Calculated properties

formula  symmetry  system  functional  result
CuScTi  #129  -  HSE06 hybrid DFT  computed electronic band gap 0.0 eV
CdMg3SSeTe2  #8  -  rev-vdW-DF2  computed direct gap Eg,dir 1.479 eV
RuSn2  #140  -  mBEEF  near-Fermi-level density of states (DOS, window half-width ≈ 0.4 eV) 0.614 states/eV per atom
AuNaSe2  #12  -  HSE06 hybrid DFT  computed electronic band gap 0.0 eV
SnPb2O4  P1  +3% biaxial strain in the (001) plane  r2SCAN+rVV10  V/N 18 A^3/atom
GeHfPd  #186  -  MS2  V/N 17 A^3/atom
Al2In2NP3  #38  -  r2SCAN meta-GGA  wavenumber of the lowest-lying optical phonon at the Brillouin zone centre (negative if imaginary) 56.21 cm⁻¹
BeCa3N2O  #123  -  MACE-MPA-0 (machine-learned potential)  incompressibility 95 GPa
BeK3P2Rb  #160  -  DFT-LDA  V/N 30 A^3/atom
CsVS2  C2/c  -2% uniaxial strain along [010]  SevenNet-l3i5 (machine-learned potential)  strain-induced change in total energy 0.556 meV/atom; σ (uniaxial, tension positive) -0.283 GPa
AgCuGe2Sr  #119  -  rMS-RPBEl  near-Fermi-level density of states (DOS, window half-width ≈ 0.2 eV) 0.313 states/eV per atom
CdHgSTe  #25  -  Hartree-Fock+SOC  computed electronic band gap 5.5 eV